DFT results

crystal & space group & case & functional & remark & E$_{surf}$ [J/m2] \\
\hline
Tl2MnGeCl6 & R-3 & (10-10) surface, 8.3 Å film & r2SCAN & not the ground state; doubtful: it includes the strain energy of another functional's geometry & 0.11 \\
trigonal iridium silicide Ir$_3$Si$_2$(11$\bar{2}$0) slab & P$\bar{3}$m1 & 6.0-Å-thick slab & r2SCAN+SOC & - & 2.33 \\
monoclinic RhPt$_8$Al$_2$ intermetallic & C2/m & (001) face, 17.7-Å-thick slab & r2SCAN & - & 1.88 \\
ScCr2Ga4 & I4/mmm & (101) surface, 11.8 Å film & r2SCAN & doubtful: the cells may be in different spin or electronic states, so their differences needn't come from the stated change & 0.60 \\
tetragonal Mg$_3$IrAu$_2$ intermetallic & P4/mmm & (110) face, 6.6-Å-thick slab & MS0 & doubtful: it includes the strain energy of another functional's geometry & 1.36 \\
tetragonal NbIr$_2$ intermetallic & I4$_1$/amd & (001) face, 18.0-Å-thick slab & LDA & doubtful: it includes the strain energy of another functional's geometry & 3.31 \\
tetragonal Ag2 K1 P1 Se4(100) slab & I$\bar{4}$2m & 10.3-Å-thick slab & PBEsol & - & 0.16 \\
tetragonal Sc$_3$RuAg$_2$ intermetallic & P4/mmm & (110) face, 6.9-Å-thick slab & AM05 & doubtful: it includes the strain energy of another functional's geometry & 1.57 \\
orthorhombic mercury zinc sulfide HgZnS$_2$(100) slab & Pna2$_1$ & 10.2-Å-thick slab & r2SCAN+D4+SOC & doubtful: it includes the strain energy of another functional's geometry & 0.43 \\
orthorhombic cesium rubidium manganese oxide Cs$_2$RbMnO$_4$(100) slab & Imm2 & 6.3-Å-thick slab & HSE06 & - & 0.28 \\
tetragonal Br2 Cl4 Cs2 V1(100) slab & I4/mmm & 11.0-Å-thick slab & r2SCAN & - & 0.07 \\
tetragonal Cu1 In2 P1 Se2(100) slab & I$\bar{4}$m2 & 4.1-Å-thick slab & SevenNet-0 (machine-learned potential) & - & 0.32 \\